With ωB97M-V/C-PCM//B3LYP-D4 with no outer waters and a literature proton hydration energy, we obtain for the reaction [Hg(C2O4)(H2O)3](aq) ⇌ [Hg(C2O4)(OH)(H2O)]⁻(aq) + H2O + H⁺(aq) (ligand, in any protonation state: oxalate) (remark: the same calculation in ωB97M-V/SMD missed its lab check) an acidity constant pK_a at 25 °C of -1.6.
With r²SCAN, we obtain for a Zn atom (bonded to 5 O; 3.51 Å from the defect) at an O vacancy (charge +2; the missing O was bonded to 1 Ga and 2 Zn; nearest metals Zn at 2.3 Å, Zn at 2.4 Å, Ga at 2.5 Å, Zn at 2.9 Å and Ga at 3.0 Å) in non-crystalline In–Ga–Zn oxide with [In]:[Ga]:[Zn] = 1:3:6 (remark: such values missed their lab check; a learned potential made the glass) a zinc-67 quadrupolar coupling C_Q of -23.6 MHz and an asymmetry parameter η of the electric field gradient tensor of 0.75.
Calculations on the bcc Mo Σ17(530)/[001] symmetric tilt GB with Ti solute atoms (substitutional solute on the Mo site, 1.15 atoms nm⁻²) with PBEsol + Landauer transport (remark: the same calculation in r2SCAN missed its lab check on pure metals' clean boundaries; the solute hardly binds there; the solute's site lies off the boundary plane; may not be converged) yield a solute-induced increase in specific grain boundary resistance of 0.056 fΩ m², a resistance–area product (RA) of 0.867 fΩ m², a mean reflection coefficient for electrons of 51.7 % and a Landauer conductance per unit area of 0.5968 ×10¹⁵ S/m².
Calculations on the gas-phase insertion reaction of SiF2 with Nb(CH3)3Cl2 giving Nb(SiF2CH3)(CH3)2Cl2 with ωB97X-D3(BJ) yield an internuclear distance R(Nb-C) of the ruptured bond in the reaction product of 3.58 Å, a MBO of the broken Nb–C bond in the product of 0.03, a d(Nb–Si) of the new bond in the product of 2.54 Å, a Mayer bond order between the newly bonded Nb and Si atoms in the product of 0.95, a d(Si–C) of the new bond in the product of 1.86 Å and a Mayer bond order between the newly bonded Si and C atoms in the product of 1.15.
Calculations on a freestanding Hf0.5Zr0.5O2 membrane with (011) faces and 8 cation layers, derived from the polar oIII polymorph (Pca2_1) (bare slab strained biaxially to -3%, with c as the polar axis and Hf planes alternating with Zr planes) with r²SCAN on r²SCAN+rVV10 geometries (remark: not checked against measurements; includes the effect of the field from its faces' net charge; it may have no barrier to the lower form; only metastable) yield a (E_slab − N·E_bulk)/(2A), with E_bulk at the same strain as the slab of 2.087 J m⁻² and an energy with respect to strain-free monoclinic bulk (P21/c) of 716.0 meV per cation.
Calculations on the product complex of the gas-phase abstraction Co(tmeda)Cl2 + NH2 → Co(CH3N(CH2)CH2CH2N(CH3)CH3)Cl2 + NH3 (triplet; tmeda: tetramethylethylenediamine) with PBE0-D3(BJ)//ωB97X-D3(BJ) (remark: not checked against measurements; spin-contaminated) yield a ΔH(298 K) relative to separated reactants of -128.5 kJ/mol.
With LAK ΔSCF on r²SCAN geometries, we obtain for an O atom (bonded to 2 Hf at 2.01 to 2.04 Å and 1 Ti at 2.14 Å; 3.0 Å from the defect's centre; 2.1 Å into the monoclinic HfO2(010) from the electrode's outer plane) at Al on Hf's site (3.3 Å into the monoclinic HfO2(010) from the electrode's outer plane) in a stack of monoclinic HfO2(010) between TiN(001) electrodes (remark: atoms' shifts narrowly missed their lab check; one small model of the interface; the stack has a lower, rebuilt form) an O 1s core-level shift relative to the same atom in the defect-free structure of -0.74 eV.
Calculations on a technetium atom occupying a germanium lattice site (TcGe) in rutile germanium(IV) oxide (total magnetic moment 1 μB for q = +2 and 2 μB for q = +1) with HSE (remark: such values missed their lab check) yield a FWHM at 0 K of the luminescence from electron capture by a centre of charge +2 of 0.57 eV.
Calculations on an O atom (bonded to H and O, and to Zr of the surface; donating an H bond to O) of intact adsorbed H2O2 on clean (-111) face of ZrO2 in the monoclinic phase (adsorption density 0.75 nm⁻²) with r²SCAN on r²SCAN+rVV10 geometries (remark: at best metastable, as a reacted form is lower) yield a Bader effective charge of oxygen in the ground state of -0.75 e.
Calculations on a Hf atom (in C7H12HfNO; bonded to N, O and 5 C, and to 2 O of the surface) of the adsorbed product of the step O-Hf(C5H5)(NMe2)2* + H2O → O-Hf(C5H5)(NMe2)(OH)* + HNMe2 (earlier: HfCp(NMe2)3 binds at O-H and loses NMe2 as HNMe2) on amorphous HfO2 surface at a coverage of 6.7 OH per nm² (adsorption density 0.84 nm⁻²) with r²SCAN on r²SCAN+rVV10 geometries (remark: one small patch, and a learned potential made the glass; the product may have lower forms) yield a Bader effective charge of hafnium in the ground state of 2.43 e, a Bader charge on core-ionised Hf, counting the hole's positive charge of 2.45 e and an increase in the adsorbate's Bader electron population with the core hole (an overestimate of the charge transfer) of 0.31.
Calculations on an O atom (bonded to 3 In and 1 Zn; 3.30 Å from the defect) at an O vacancy with one H 2.3 Å away (charge -1; as H on metal; the missing O was bonded to 1 In and 2 Ga; the metals nearest to the vacant site are Ga at 1.7 Å, In at 1.7 Å, Ga at 2.2 Å, Zn at 3.2 Å and In at 3.2 Å) in amorphous In-Ga-Zn oxide (In:Ga:Zn = 2:1:1) with LAK on r²SCAN geometries (remark: such values missed their lab check; a learned potential made the glass; it may ionize in a larger cell; metals trap two of the electrons, and in HSE06 such forms are almost never as stable as charge +1) yield a C_Q (e²qQ/h) of ¹⁷O of -2.78 MHz.
With LAK on r²SCAN geometries, we obtain for an O atom (bonded to 1 Ga and 2 Zn at 1.78 to 1.97 Å) in non-crystalline In–Ga–Zn oxide with [In]:[Ga]:[Zn] = 2:1:3 (quenched sample no. 7, free of defects) (remark: such values missed their lab check; a learned potential made the glass) a C_Q (e²qQ/h) of ¹⁷O of 4.93 MHz.